Crystal & Case & Method & Remark & Migration energy for exchange with a neighbouring Zr vacancy [eV] \\
\hline
Ru on Zr's site in amorphous Zr41Si11N48 & mean over sites & RPBE on r²SCAN geometries & not checked against measurements; a learned potential made the glass; some hops don't start from their lowest state; some hops end in hardly any well; sites were chosen for an easy hop of the host's atom & 1.38 \\